## hydroxylated monoclinic HfO2(001), with 7.6 bridging OH per nm², surface O atom (bonded to 2 Hf; accepting an H bond from N; 0.1 Å below the adsorbate-free surface's top heavy atom) beside reacted Zr(NMe2)4 (turned into C8H26N4Zr (with H2 from the slab, on O)), coverage 0.95 per nm²
r2SCAN+rVV10 results
remark: other products may be lower
minimum O–Hf bond length: 2.00 Å
largest bond length d(O–Hf): 2.04 Å
H···acceptor distance of the hydrogen bond accepted from N: 1.75 Å